First-principles data

Compound & Symmetry & Case & Theory & Remark & Result \\
\hline
hexagonal germanium(IV) oxide & - & F-vacancy pair (F$_{O}$–V$_{Ge}$), charge state 0, total spin 1/2, approximate point group C1 & PBEsol on HSE06 geometries & - & summed spin population Σρ(F) 0.00 electrons; summed spin population Σρ(Ge) 0.00 electrons; summed spin population Σρ(O) 1.00 electrons \\
HfZrO$_{4}$ (hafnium zirconate) & Pc, No. 7 & F-Y pair (F$_{O}$–Y$_{Zr}$), polar orthorhombic phase, alternating Hf/Zr (001) layers, charge state -1, S = 1/2, O site coordinated by 1 Hf and 2 Zr (average distance 2.11 Å), approximately C1 symmetry & r²SCAN on HSE06 geometries & this charge is never the stable one & summed spin population Σρ(F) 0.02 electrons; summed spin population Σρ(Hf) 0.13 electrons; summed spin population Σρ(O) 0.28 electrons; summed spin population Σρ(Y) 0.00 electrons; summed spin population Σρ(Zr) 0.58 electrons \\
HfSiO4 & I41/amd & F on O's site next to Si on Hf's site, charge +2, spin 1/2, about C1 symmetry & DD-PBE0 on HSE06 geometries & - & summed spin population Σρ(F) 0.00 electrons; summed spin population Σρ(Hf) -0.01 electrons; summed spin population Σρ(O) 1.03 electrons; summed spin population Σρ(Si) -0.02 electrons \\